Computed values

compound	system	theory	remark	quadrupole coupling C_Q of ¹⁷O [MHz]
amorphous InGaZnO$_4$ with a low mass density of 5.24 g cm⁻³	O atom (bonded to 2 Ga and 1 Zn; 3.88 Å from the defect) at interstitial H (charge +1; as a hydroxyl; nearest metals Zn at 2.6 Å, In at 2.6 Å, In at 2.7 Å, Zn at 2.9 Å and Zn at 3.1 Å)	HSE06 on r²SCAN geometries	such values missed their lab check; a learned potential made the glass	4.86